Relaxed structures from a DFT study of one Ne atom in amorphous Al3O3N

They can include metastable forms, forms that only their symmetry keeps from distorting, and reference structures, such as a clean host or a free molecule. Many lattices were held, and may come from another functional. Learned potentials proposed many of the starting structures, and made any amorphous part.

A cell of the film with one added Ne (48 Al, 16 N, 1 Ne and 48 O atoms), relaxed in r2SCAN+rVV10:
113
Lattice="10.8304 -0.0225 -0.1457 -0.0193 10.6242 0.0151 -0.1452 0.0149 10.4436" pbc="T T T"
Al 8.21 7.178 0.003
O 9.553 3.385 0.077
Al 2.089 8.928 0.078
O 3.635 8.006 0.343
Al 8.885 10.521 0.319
O 7.511 5.396 0.449
Al 0.488 5.914 0.44
Al 1.355 1.025 0.538
O 6.925 2.698 0.545
O 9.139 8.703 0.545
O 5.318 10.411 0.537
O 0.915 7.565 0.644
Al 5.904 6.041 0.721
N 6.543 7.796 0.788
O 4.707 2.104 1.2
Al 3.797 0.602 1.279
N 4.303 5.427 1.428
Al 10.661 8.618 1.574
O 1.386 9.613 1.636
O 8.162 0.881 1.663
Al 10.051 3.596 1.857
O 2.244 1.426 2.039
Al 4.414 3.633 2.015
O 0.286 5.086 2.011
Al 7.064 2.511 2.378
Al 6.727 8.023 2.602
O 3.948 10.077 2.688
O 10.014 9.832 2.756
O 10.458 7.381 2.877
N 8.551 3.521 2.98
O 5.899 3.831 3.031
Al 3.988 6.456 2.964
Al 2.422 9.192 3.013
Al 8.508 0.005 3.094
O 7.814 6.689 3.116
O 0.178 2.648 3.164
Al 0.889 6.232 3.262
N 2.396 7.346 3.286
Al 1.913 2.388 3.484
O 3.416 3.342 3.464
O 5.313 7.51 3.471
N 7.038 9.576 3.527
O 6.313 1.393 3.731
Al 5.332 10.403 3.755
Al 7.816 4.989 3.91
Al 9.214 7.213 4.074
Al 9.493 2.61 4.348
O 1.565 9.949 4.361
O 9.41 0.822 4.468
Al 10.598 10.025 4.51
Al 4.932 4.108 4.661
N 4.035 5.707 4.669
O 9.283 5.639 4.834
O 1.053 5.759 4.995
O 6.536 5.198 5.102
Al 2.584 6.701 5.104
N 9.222 8.703 5.118
O 2.041 2.045 5.315
Al 5.546 6.696 5.25
Al 7.529 9.351 5.302
N 4.342 10.441 5.367
Al 6.53 1.732 5.498
O 10.517 3.372 5.53
O 7.922 2.821 5.596
Al 3.662 1.459 5.908
O 6.244 8.294 5.882
Al 2.365 9.786 6.002
N 5.005 2.741 6.093
Al 10.575 5.147 6.07
N 2.683 7.995 6.427
N 7.018 0.161 6.455
O 0.494 9.83 6.497
Al 0.895 2.603 6.647
Al 9.998 8.625 6.723
Al 5.454 9.715 6.73
Ne 3.099 4.874 6.773
O 5.18 6.435 7.04
O 2.858 0.515 7.249
Al 8.108 3.475 7.221
N 10.621 6.957 7.181
O 9.258 4.757 7.388
O 1.069 4.055 7.649
Al 4.014 7.559 7.734
Al 1.44 7.599 7.816
O 0.301 1.506 7.87
O 9.315 9.772 7.901
Al 8.067 0.415 7.958
Al 5.07 3.092 8.033
O 8.699 2.103 8.21
Al 6.254 5.855 8.28
Al 9.325 6.251 8.256
N 6.725 4.041 8.372
N 4.725 9.177 8.4
Al 0.148 10.472 8.492
O 7.689 6.915 8.601
O 2.727 6.784 8.66
Al 3.75 0.195 8.763
O 5.115 1.435 8.767
O 3.664 3.676 8.854
O 1.147 9.018 8.863
Al 1.981 3.831 9.159
Al 10.244 2.223 9.281
O 5.053 6.217 9.539
O 7.428 0.24 9.602
O 9.624 6.18 9.977
N 10.378 0.512 10.087
O 1.064 2.657 10.12
Al 7.689 3.868 10.084
N 2.648 0.121 10.213
Al 6.013 1.23 10.331
O 1.798 5.199 10.276
Al 3.323 6.205 10.262
Al 5.094 8.793 10.301

A cell of the film with one added Ne (48 Al, 16 N, 1 Ne and 48 O atoms), relaxed in r2SCAN+rVV10:
113
Lattice="10.8304 -0.0225 -0.1457 -0.0193 10.6242 0.0151 -0.1452 0.0149 10.4436" pbc="T T T"
O 9.605 3.409 0.102
Al 8.201 7.194 0.064
Al 2.089 8.944 0.1
Al 8.916 10.563 0.327
Al 1.409 1.105 0.449
O 3.634 8.013 0.384
O 7.507 5.397 0.493
Al 0.487 5.912 0.482
O 9.141 8.745 0.545
O 5.342 10.404 0.543
O 6.986 2.701 0.566
O 0.919 7.566 0.676
Al 5.9 6.024 0.791
N 6.533 7.785 0.86
O 4.771 2.087 1.157
Al 3.83 0.594 1.263
N 4.287 5.387 1.492
Al 10.653 8.648 1.581
O 8.187 0.886 1.702
O 1.401 9.611 1.664
Al 10.115 3.578 1.895
O 2.296 1.457 1.953
Al 4.517 3.579 2.047
O 0.328 5.097 2.072
Al 7.165 2.495 2.386
Al 6.693 7.984 2.678
O 3.963 10.106 2.706
O 10.359 7.39 2.841
O 10.027 9.851 2.782
N 8.618 3.519 3.01
O 6.011 3.865 3.036
Al 3.954 6.396 3.042
Al 2.442 9.205 3.029
Al 8.505 -0.014 3.13
O 0.227 2.54 3.138
O 7.778 6.652 3.173
Al 0.852 6.352 3.273
N 2.408 7.365 3.327
Al 1.987 2.255 3.475
O 3.641 3.074 3.52
O 5.29 7.425 3.558
N 7.025 9.554 3.562
O 6.372 1.398 3.752
Al 5.348 10.433 3.778
Al 7.753 4.938 3.938
Ne 1.74 4.243 4.136
Al 9.19 7.172 4.123
Al 9.531 2.599 4.369
O 1.576 9.967 4.377
O 9.407 0.814 4.509
Al 10.601 10.026 4.533
Al 4.92 4.052 4.715
N 3.929 5.629 4.778
O 9.19 5.621 4.933
O 6.472 5.154 5.149
O 0.878 6.092 5.07
N 9.229 8.69 5.141
Al 2.538 6.752 5.175
O 2.069 1.99 5.313
Al 5.502 6.65 5.321
Al 7.528 9.319 5.334
N 4.356 10.426 5.384
Al 6.58 1.726 5.524
O 10.565 3.431 5.497
O 7.958 2.836 5.627
Al 3.7 1.448 5.924
O 6.246 8.257 5.926
Al 2.372 9.809 6.026
N 5.049 2.711 6.126
Al 10.563 5.204 6.118
N 7.026 0.143 6.475
N 2.686 8.033 6.484
O 0.496 9.846 6.519
Al 0.948 2.656 6.608
Al 9.99 8.635 6.758
Al 5.462 9.694 6.75
O 5.144 6.411 7.101
O 2.881 0.521 7.271
Al 8.129 3.498 7.252
N 10.596 6.986 7.271
O 1.241 4.176 7.48
O 9.337 4.725 7.497
O 0.304 1.573 7.823
Al 4.003 7.566 7.775
Al 1.428 7.622 7.867
O 9.327 9.81 7.916
Al 8.065 0.427 7.981
Al 5.103 3.112 8.028
O 8.699 2.113 8.23
Al 6.235 5.859 8.344
Al 9.317 6.258 8.328
N 6.753 4.062 8.401
N 4.748 9.171 8.429
Al 0.168 10.52 8.457
O 2.719 6.801 8.703
O 7.676 6.916 8.656
Al 3.788 0.193 8.773
O 5.121 1.464 8.792
O 3.707 3.79 8.767
O 1.139 9.054 8.892
Al 2.027 3.93 9.058
Al 10.254 2.263 9.263
O 7.442 0.268 9.629
O 5.047 6.226 9.612
O 1.115 2.712 9.995
N 10.412 0.566 10.074
Al 7.728 3.889 10.114
O 9.61 6.191 10.05
N 2.675 0.121 10.206
O 1.788 5.21 10.275
Al 3.316 6.215 10.311
Al 5.104 8.778 10.337
Al 6.017 1.255 10.36

A cell of the film with one added Ne (48 Al, 16 N, 1 Ne and 48 O atoms), relaxed in r2SCAN+rVV10:
113
Lattice="10.8523 -0.1464 0.0521 -0.1467 10.4098 0.0056 0.0527 0.005 10.5906" pbc="T T T"
Al 4.699 2.766 0.03
Al 7.658 1.554 0.055
N 0.307 4.296 0.179
O 4.06 1.122 0.282
Al 2.418 0.383 0.408
O 9.172 2.331 0.464
Ne 7.315 5.533 0.499
O 5.588 9.627 0.645
N 0.837 1.203 0.795
Al 2.011 4.559 0.815
N 4.802 6.651 0.903
Al 3.144 7.535 0.857
Al 10.178 -0.131 1.041
Al 0.61 7.22 1.096
N 9.844 6.17 1.292
O 7.676 8.107 1.397
O 5.095 3.477 1.613
N 2.937 9.37 1.618
O 7.111 1.723 1.762
N 2.045 6.252 1.806
N -0.07 8.85 1.803
Al 6.133 7.418 1.932
Al 10.204 4.466 2.116
Al 4.881 5.2 2.082
Al 9.208 7.643 2.159
Al 4.68 9.902 2.219
Al 8.808 2.19 2.258
O 2.152 3.584 2.284
O 9.216 0.365 2.446
Al 1.137 2.173 2.421
O 8.448 3.98 2.398
O 6.437 5.88 2.72
Al 5.856 2.34 2.82
O 10.424 2.688 2.76
Al 1.47 9.474 2.861
O 5.515 8.56 3.147
O 1.524 0.815 3.409
O 5.191 0.783 3.409
O 3.867 5.161 3.518
Al 2.026 5.342 3.52
Al 7.456 4.773 3.597
O 0.233 4.985 3.628
O 8.639 8.059 3.819
Al 8.673 9.832 3.877
N 6.178 3.521 4.229
O 7.672 0.523 4.612
O 8.783 5.359 4.633
N 1.569 9.085 4.647
Al 4.485 4.101 4.789
Al 5.638 7.992 4.83
Al 0.882 0.462 5.048
O 8.68 2.861 4.98
Al 10.066 4.046 4.974
O 3.361 2.872 5.124
O 9.895 10.191 5.067
Al 5.908 0.434 5.226
O 6.723 6.695 5.16
Al 8.583 6.968 5.309
O 4.008 7.818 5.345
N 1.929 5.992 5.387
O 0.131 2.164 5.469
Al 9.18 1.265 5.557
Al 1.046 7.643 5.667
Al 7.12 3.117 5.803
Al 3.037 9.254 5.792
O 4.151 0.332 5.909
O 6.176 9.233 5.941
O 10.177 7.507 6.084
O 4.748 5.157 6.165
Al 3.518 6.437 6.393
O 6.332 1.683 6.464
Al 3.137 1.86 6.487
O 1.771 0.641 6.675
Al 6.342 5.872 6.748
N 10.43 4.299 6.833
Al 1.361 4.968 6.837
N 7.283 4.31 7.135
O 8.162 6.695 7.112
Al 0.041 2.624 7.234
N 2.106 8.345 7.206
O 9.132 1.431 7.289
O 1.883 3.277 7.381
O 5.422 7.181 7.595
Al 8.993 5.139 7.663
Al 6.473 8.745 7.72
O 8.23 9.205 7.743
Al 9.523 7.898 7.763
O 4.139 2.418 7.948
N 2.715 5.701 8.02
Al 1.42 9.878 8.023
Al 5.683 1.524 8.085
Al 3.254 3.974 8.446
O 10.598 9.321 8.365
Al 9.421 0.139 8.491
O 5.474 10.191 8.484
Al 2.446 7.369 8.728
O 0.071 1.761 8.797
O 10.056 6.48 8.766
Al 6.942 4.028 8.924
O 5.55 5.045 9.249
O 8.622 4.498 9.343
O 2.552 10.207 9.347
Al 5.341 6.79 9.54
O 6.725 7.949 9.452
N 6.383 2.37 9.604
O 3.946 8.038 9.601
Al 4.369 9.826 9.837
O 3.263 3.776 10.231
Al 9.935 5.388 10.175
N 8.713 -0.048 10.271
O 1.628 7.538 10.256
Al 0.015 2.536 10.353
Al 7.282 9.104 10.607

A cell of the film with one added Ne (48 Al, 16 N, 1 Ne and 48 O atoms), relaxed in r2SCAN+rVV10:
113
Lattice="10.8523 -0.1464 0.0521 -0.1467 10.4098 0.0056 0.0527 0.005 10.5906" pbc="T T T"
O 4.072 1.115 0.191
N 0.277 4.328 0.159
Al 2.425 0.392 0.392
O 9.188 2.325 0.447
O 5.599 9.622 0.635
N 0.852 1.232 0.797
Al 1.975 4.599 0.805
N 4.791 6.642 0.889
Al 3.143 7.547 0.86
Al 10.186 -0.115 1.037
Al 0.604 7.234 1.095
N 9.833 6.186 1.324
O 7.688 8.107 1.376
O 5.122 3.437 1.602
N 2.953 9.398 1.631
O 7.135 1.702 1.738
N 2.036 6.283 1.81
N -0.068 8.866 1.793
Al 6.161 7.375 1.88
Al 4.906 5.168 2.037
Al 10.187 4.483 2.144
Al 8.812 2.189 2.236
Al 9.207 7.666 2.164
Al 4.731 9.847 2.23
O 2.026 3.672 2.311
Al 1.083 2.19 2.43
O 8.435 3.968 2.378
O 9.234 0.369 2.457
O 6.5 5.821 2.59
Ne 3.45 1.815 2.659
Al 5.918 2.312 2.825
O 10.392 2.709 2.787
Al 1.46 9.482 2.862
O 5.527 8.483 3.12
O 5.344 0.698 3.429
O 1.4 0.805 3.414
O 3.883 5.14 3.477
Al 2.015 5.327 3.502
Al 7.459 4.766 3.582
O 0.204 5.021 3.657
O 8.641 8.075 3.822
Al 8.701 9.846 3.898
N 6.187 3.514 4.229
O 7.712 0.537 4.644
O 8.769 5.359 4.628
N 1.579 9.084 4.644
Al 4.488 4.099 4.771
Al 5.638 7.968 4.809
O 8.684 2.881 5.021
Al 10.052 4.073 5.005
Al 0.871 0.452 5.073
O 3.37 2.864 5.121
O 6.711 6.652 5.106
O 9.893 10.179 5.124
Al 5.951 0.413 5.236
Al 8.585 6.969 5.294
O 4.015 7.812 5.348
N 1.938 5.977 5.386
O 0.13 2.164 5.499
Al 9.188 1.278 5.584
Al 1.056 7.633 5.656
Al 7.12 3.127 5.824
Al 3.045 9.252 5.791
O 4.174 0.323 5.899
O 6.203 9.197 5.924
O 4.748 5.151 6.149
O 10.185 7.492 6.078
Al 3.519 6.428 6.394
O 6.336 1.682 6.467
Al 3.156 1.852 6.486
O 1.797 0.63 6.671
Al 6.344 5.869 6.718
N 10.413 4.319 6.874
Al 1.356 4.974 6.85
O 8.143 6.715 7.083
N 7.27 4.32 7.169
N 2.111 8.334 7.199
O 9.123 1.449 7.317
Al 0.036 2.641 7.252
O 1.877 3.282 7.386
O 5.427 7.154 7.597
Al 8.965 5.17 7.708
Al 9.523 7.909 7.749
Al 6.481 8.724 7.717
O 8.229 9.21 7.749
O 4.141 2.421 7.952
N 2.717 5.699 8.029
Al 1.423 9.867 8.013
Al 5.689 1.518 8.085
O 10.599 9.323 8.344
Al 9.427 0.14 8.491
Al 3.235 3.967 8.465
O 5.482 10.179 8.469
Al 2.454 7.373 8.73
O 0.088 1.757 8.8
O 10.017 6.498 8.778
Al 6.906 4.048 8.959
O 5.501 5.017 9.319
O 2.535 10.183 9.345
O 8.513 4.613 9.435
O 6.728 7.934 9.448
Al 5.338 6.779 9.547
N 6.394 2.363 9.593
O 3.952 8.044 9.597
Al 4.374 9.837 9.828
Al 9.878 5.429 10.215
N 8.726 -0.051 10.268
Al 0.029 2.557 10.342
O 3.235 3.763 10.256
O 1.626 7.546 10.253
Al 7.725 1.557 10.622
Al 4.763 2.773 10.594
Al 7.291 9.102 10.59

A cell of the film with one added Ne (48 Al, 16 N, 1 Ne and 48 O atoms), relaxed in r2SCAN+rVV10:
113
Lattice="10.8523 -0.1464 0.0521 -0.1467 10.4098 0.0056 0.0527 0.005 10.5906" pbc="T T T"
Al 7.616 1.539 0.059
Al 4.666 2.688 0.134
N 0.292 4.283 0.159
O 3.996 1.065 0.283
Al 2.364 0.277 0.425
O 9.112 2.35 0.443
O 5.569 9.613 0.636
N 0.796 1.154 0.771
Al 2.011 4.546 0.799
N 4.818 6.595 0.858
Al 3.142 7.481 0.868
Al 10.009 10.239 1.036
Al 0.605 7.182 1.12
N 9.835 6.138 1.338
O 7.681 8.08 1.364
N 2.922 9.309 1.636
O 5.094 3.404 1.685
O 7.088 1.683 1.773
N 2.04 6.22 1.827
N -0.081 8.819 1.8
Al 6.156 7.357 1.889
Al 10.204 4.419 2.13
Al 4.895 5.146 2.056
Al 8.794 2.161 2.24
O 2.155 3.535 2.245
Al 9.194 7.621 2.166
Al 4.67 9.852 2.224
O 9.19 0.333 2.426
Al 1.135 2.129 2.396
O 8.451 3.939 2.403
O 6.497 5.801 2.601
O 10.423 2.64 2.703
Al 5.869 2.291 2.884
Al 1.45 9.432 2.877
O 5.512 8.49 3.108
O 5.174 0.727 3.423
O 1.503 0.777 3.4
O 3.891 5.171 3.508
Al 2.032 5.306 3.535
Al 7.471 4.744 3.59
O 0.24 4.921 3.642
O 8.598 8.056 3.807
Al 8.625 9.827 3.863
N 6.189 3.52 4.257
O 7.64 0.557 4.573
O 8.786 5.381 4.613
N 1.54 9.058 4.657
Al 4.497 4.107 4.789
Al 5.616 7.986 4.809
Al 0.843 0.432 5.044
O 3.393 2.85 5.046
O 8.676 2.894 4.984
Al 10.048 4.085 5.017
O 6.692 6.667 5.113
O 9.85 10.159 5.051
Al 5.875 0.439 5.247
Al 8.568 6.978 5.298
O 3.989 7.846 5.345
O 0.074 2.117 5.437
N 1.916 5.957 5.399
Al 9.159 1.266 5.512
Al 1.031 7.608 5.673
Al 7.13 3.112 5.833
Al 3.003 9.292 5.809
O 6.185 9.226 5.91
O 4.144 0.353 5.956
O 10.16 7.5 6.089
O 4.729 5.161 6.192
Al 3.482 6.459 6.373
O 6.341 1.675 6.477
Al 3.043 1.989 6.495
O 1.772 0.588 6.662
Al 6.348 5.889 6.724
N 10.397 4.321 6.877
Al 1.397 4.881 6.87
O 8.128 6.708 7.09
O 9.055 1.425 7.236
Al 10.839 2.472 7.249
O 1.773 3.174 7.174
N 7.27 4.316 7.168
N 2.09 8.301 7.202
O 5.435 7.201 7.582
Al 8.964 5.176 7.712
Al 6.468 8.77 7.699
O 8.216 9.216 7.737
Al 9.503 7.914 7.763
O 4.192 2.604 7.883
N 2.742 5.689 8.02
Al 1.402 9.83 8.006
Al 5.632 1.55 8.07
O 10.575 9.326 8.365
Al 9.405 0.179 8.476
O 5.443 10.208 8.481
Al 3.815 4.3 8.559
Al 2.433 7.349 8.734
O 10.754 1.617 8.836
O 10.006 6.49 8.788
Al 6.904 4.024 8.944
O 5.437 5.053 9.106
Ne 2.231 2.105 9.284
O 6.726 7.956 9.439
O 2.516 10.095 9.364
O 8.467 4.643 9.457
Al 5.342 6.835 9.518
N 6.32 2.381 9.632
O 3.94 8.018 9.596
Al 4.348 9.807 9.832
Al 9.885 5.404 10.22
N 8.686 -0.046 10.261
O 3.421 3.912 10.304
O 1.627 7.473 10.271
Al 10.807 2.374 10.405
Al 7.272 9.105 10.604

A cell of the film with one added Ne (48 Al, 16 N, 1 Ne and 48 O atoms), relaxed in r2SCAN+rVV10:
113
Lattice="10.8523 -0.1464 0.0521 -0.1467 10.4098 0.0056 0.0527 0.005 10.5906" pbc="T T T"
O 4.042 1.18 0.176
Al 2.43 0.465 0.431
O 9.295 2.226 0.409
N 0.246 4.476 0.437
O 5.535 9.65 0.624
N 0.877 1.348 0.871
Al 2.002 4.663 0.916
N 4.764 6.699 0.929
Al 3.118 7.578 0.861
Al 10.191 -0.009 1.09
Al 0.573 7.28 1.114
N 9.763 6.303 1.331
O 7.636 8.195 1.403
O 5.084 3.452 1.589
N 2.937 9.429 1.613
O 7.161 1.752 1.709
N -0.065 8.95 1.796
N 2.028 6.362 1.857
Al 6.138 7.414 1.908
Al 4.928 5.19 2.011
Al 8.847 2.224 2.222
Al 10.19 4.614 2.185
Al 9.177 7.78 2.154
Al 4.69 9.881 2.225
O 8.468 3.989 2.282
O 2.136 3.686 2.397
O 9.208 0.404 2.504
Al 1.136 2.26 2.536
O 6.526 5.844 2.554
Al 5.871 2.322 2.78
O 10.394 2.752 2.915
Al 1.484 9.518 2.863
O 5.506 8.528 3.138
O 5.275 0.745 3.395
O 1.519 0.84 3.447
Al 7.474 4.748 3.501
O 3.936 5.196 3.468
Al 2.068 5.391 3.517
O 0.25 5.078 3.664
O 8.633 8.097 3.83
Al 8.683 9.867 3.957
N 6.244 3.515 4.172
O 8.784 5.282 4.548
N 1.595 9.093 4.648
Al 4.538 4.089 4.706
O 7.696 0.503 4.765
Al 5.645 7.952 4.803
O 3.629 2.677 4.92
Al 10.086 3.939 4.913
Al 0.891 0.442 5.08
O 8.666 2.815 5.147
O 6.738 6.654 5.102
Al 5.887 0.424 5.248
Al 8.61 6.886 5.234
O 9.909 10.165 5.162
N 2.005 6.022 5.329
O 0.123 2.172 5.404
O 4.039 7.737 5.35
Al 1.073 7.614 5.607
Al 9.243 1.257 5.701
Al 7.07 3.115 5.814
Al 3.085 9.165 5.769
O 4.112 0.277 5.903
O 6.102 9.196 5.944
O 10.204 7.414 6.003
O 4.785 5.101 6.115
Al 3.159 1.871 6.371
Al 3.56 6.356 6.436
O 6.265 1.686 6.505
Al 1.358 5.003 6.684
Al 6.372 5.824 6.701
O 1.691 0.673 6.751
O 2.007 3.311 6.809
N 10.445 4.3 6.764
O 8.191 6.592 7.035
Al 0.251 2.698 7.162
N 7.264 4.269 7.193
N 2.148 8.256 7.184
O 9.55 1.344 7.504
O 5.403 7.064 7.612
O 8.137 9.065 7.623
Al 9.013 5.05 7.681
Al 9.513 7.753 7.663
Al 6.353 8.693 7.712
O 3.938 2.323 8.018
N 2.597 5.566 8.031
Al 1.428 9.74 7.972
Al 5.545 1.521 8.108
O 10.55 9.159 8.22
Al 9.115 10.254 8.433
Al 2.656 3.688 8.54
O 5.396 10.159 8.462
Al 2.4 7.247 8.734
O 10.019 6.42 8.76
O 0.904 2.923 8.862
Al 6.943 4.024 8.989
Ne 0.328 0.778 9.238
O 8.612 4.481 9.427
O 6.676 7.962 9.444
O 2.452 10.154 9.385
N 6.372 2.342 9.569
O 5.665 5.027 9.558
Al 5.334 6.755 9.609
O 3.904 7.995 9.584
Al 4.292 9.813 9.825
N 8.688 -0.079 10.216
O 3.163 3.82 10.299
Al 9.851 5.46 10.256
O 1.58 7.526 10.25
Al 0.157 2.786 10.453
Al 4.725 2.867 10.543
Al 7.738 1.574 10.587
Al 7.214 9.129 10.599

A cell of the film with one added Ne (48 Al, 16 N, 1 Ne and 48 O atoms), relaxed in r2SCAN+rVV10:
113
Lattice="10.8685 0.0318 0.322 0.03 10.8034 -0.1693 0.3227 -0.1764 10.2041" pbc="T T T"
Al 0.629 2.006 0.182
O 0.331 8.612 0.172
Al 6.072 8.907 0.341
Al 3.512 8.379 0.388
Al 9.293 10.256 0.434
O 7.809 0.489 0.47
Al 8.406 2.185 0.543
O 2.668 4.524 0.566
Al 7.167 4.75 0.643
Al 1.629 6.017 0.584
N 10.609 5.925 0.989
N 9.933 2.912 1.144
O 4.576 9.628 1.066
Al 5.536 2.014 1.529
N 7.079 3.112 1.521
N 2.443 7.35 1.6
O 7.619 6.114 1.669
O 1.472 10.126 1.733
Al 0.802 8.424 1.916
N 6.928 8.759 1.93
N 1.315 2.368 2.041
Al 2.667 3.59 2.047
O 9.43 10.261 2.182
O 4.307 3.013 2.438
Al 9.328 6.121 2.419
Al 5.461 9.63 2.662
O 5.499 0.708 2.796
Al 6.415 7.036 2.783
Al 1.63 0.789 2.916
O 5.208 5.599 2.877
Al 10.499 3.158 3.037
Al 3.566 6.528 3.008
N 10.055 7.742 2.962
Al 8.432 8.896 3.005
Al 7.915 3.228 3.162
O 9.11 4.563 3.226
O 2.496 4.967 3.178
O 4.755 7.975 3.185
O 9.115 1.984 3.477
Al 5.032 4.041 3.742
Al 9.646 0.358 3.91
O 2.934 0.399 4.042
O 7.654 7.416 4.016
N 0.433 0.645 4.347
O 6.554 3.198 4.297
Al 4.61 0.614 4.36
N 0.208 3.717 4.436
O 5.451 9.885 4.531
O 0.824 8.61 4.607
N 8.921 9.762 4.662
Al 9.996 8.197 4.77
Al 2.02 4.369 4.892
O 3.413 6.833 4.872
Al 4.637 8.332 5.115
Al 1.674 10.277 5.06
N 4.024 4.239 5.262
Al 0.466 2.158 5.439
Ne 7.537 5.024 5.458
O 5.794 6.84 5.473
Al 1.928 7.562 5.524
O 3.027 9.178 5.45
O 4.931 1.673 5.689
Al 10.371 5.162 5.742
O 9.415 6.801 5.766
O 8.246 1.572 5.938
Al 6.598 2.25 5.892
O 2.087 2.686 5.879
N 1.201 5.77 5.904
Al 7.478 7.253 5.86
Al 4.5 5.807 6.03
Al 8.199 10.514 6.192
Al 3.736 2.816 6.389
O 7.296 8.925 6.583
O 1.463 10.516 6.859
O 9.369 4.345 7.037
O 4.658 8.436 7.018
O 10.436 1.801 7.268
O 6.781 3.243 7.322
O 1.853 7.919 7.261
O 6.733 0.424 7.393
Al 8.8 2.63 7.367
Al 3.021 9.311 7.435
Al 5.725 9.764 7.398
Al 1.21 6.371 7.632
O 9.305 10.043 7.612
O 4.616 5.609 7.726
O 4.172 -0.084 7.906
N 7.552 6.79 7.93
Al 10.784 0.248 8.132
N 3.901 2.907 8.224
Al 8.897 5.603 8.194
Al 8.207 8.606 8.227
O 10.413 6.518 8.557
Al 5.69 3.244 8.743
Al 5.893 6.246 8.687
O 8.374 2.018 8.977
Al 2.699 4.026 9.022
O 2.126 5.733 8.968
O 6.747 9.539 9.003
Al 3.971 1.195 9.078
Al 7.115 0.667 9.176
O 1.078 3.293 9.184
O 2.946 9.049 9.327
O 8.896 4.622 9.685
O 6.189 4.705 9.664
N 5.633 1.623 9.874
O 9.081 8.486 9.85
N 10.973 0.217 9.984
O 2.531 0.904 10.021
O 5.356 7.358 9.979
Al 1.671 10.05 10.078
Al 10.382 7.277 10.169
Al 10.544 4.173 10.299

A cell of the film with one added Ne (48 Al, 16 N, 1 Ne and 48 O atoms), relaxed in r2SCAN+rVV10:
113
Lattice="10.8685 0.0318 0.322 0.03 10.8034 -0.1693 0.3227 -0.1764 10.2041" pbc="T T T"
Al 1.309 10.195 -0.07
Al 0.667 1.997 0.216
O 0.305 8.629 0.267
Al 6.011 8.905 0.309
Al 3.467 8.377 0.37
O 7.794 0.464 0.468
O 2.717 4.525 0.548
Al 9.277 10.229 0.484
Al 8.448 2.141 0.575
Al 7.193 4.724 0.637
Al 1.641 6.011 0.576
N 10.631 5.891 0.992
O 4.523 9.653 1.024
N 9.962 2.914 1.189
Al 5.584 2.094 1.506
N 7.152 3.118 1.554
N 2.436 7.36 1.564
O 7.601 6.039 1.748
O 1.468 10.118 1.776
N 6.863 8.754 1.888
Al 2.737 3.613 2.049
N 1.384 2.378 2.051
Al 0.788 8.402 2.11
O 9.342 10.331 2.235
Al 9.334 6.075 2.372
O 4.387 3.09 2.514
Al 5.427 9.692 2.598
O 5.61 0.757 2.697
Al 6.388 7.062 2.777
N 9.819 7.762 2.808
Al 1.667 0.773 2.924
O 5.143 5.685 2.862
Al 3.542 6.608 2.954
Al 8.325 8.955 3.025
Al 10.589 3.128 3.069
O 2.459 5.076 3.083
Al 7.994 3.279 3.205
O 4.674 8.077 3.193
O 9.251 4.585 3.349
O 9.19 2.02 3.571
O 3.072 0.572 3.95
Al 5.068 4.184 3.853
Al 9.7 0.35 3.969
O 7.405 7.624 4.101
O 0.859 8.163 4.076
Al 4.738 0.805 4.234
N 0.499 0.636 4.388
O 6.634 3.375 4.35
N 0.376 3.669 4.511
O 5.406 10.013 4.458
Al 9.945 8.075 4.626
N 8.989 9.741 4.714
Al 1.991 4.64 4.758
O 3.471 6.892 4.894
Al 4.426 8.578 4.964
N 3.784 4.218 5.286
Al 1.889 7.619 5.403
O 2.836 9.318 5.355
Al 1.958 0.082 5.48
Al 0.498 2.141 5.501
O 6.077 6.018 5.521
O 5.021 1.783 5.632
O 9.29 6.671 5.601
Al 10.294 5.117 5.664
N 1.091 5.855 5.836
Al 6.661 2.379 5.887
Al 7.418 7.099 5.86
O 8.25 1.589 5.968
O 2.191 1.864 6.047
Al 4.481 5.782 6.091
Al 8.189 10.503 6.213
Al 3.673 2.72 6.375
O 7.315 8.855 6.589
O 4.701 8.421 6.745
Ne 10.57 8.487 6.857
O 9.333 4.346 6.998
O 1.418 10.435 7.036
O 1.996 7.834 7.172
O 10.444 1.831 7.316
Al 5.738 9.723 7.328
O 6.703 0.401 7.376
Al 8.791 2.638 7.404
O 6.82 3.268 7.371
Al 2.944 9.306 7.472
Al 1.214 6.362 7.593
O 9.179 10.183 7.742
O 4.195 10.643 7.727
O 4.525 5.633 7.804
N 7.545 6.774 7.999
Al 10.737 0.286 8.228
N 3.907 2.876 8.203
Al 8.908 5.601 8.197
Al 8.163 8.598 8.261
O 10.428 6.527 8.572
Al 5.69 3.217 8.749
Al 5.882 6.199 8.715
O 8.388 2.02 9.012
Al 2.733 4.027 9.014
O 2.085 5.706 8.951
O 6.694 9.519 8.982
Al 3.978 1.154 9.074
Al 7.142 0.641 9.155
O 1.111 3.263 9.195
O 2.886 9.016 9.311
O 8.925 4.611 9.686
O 6.183 4.672 9.694
N 5.645 1.622 9.867
O 9.087 8.481 9.853
O 2.542 0.862 10.028
O 5.309 7.353 9.96
N 10.947 0.235 10.069
Al 10.391 7.283 10.223
Al 10.576 4.147 10.302
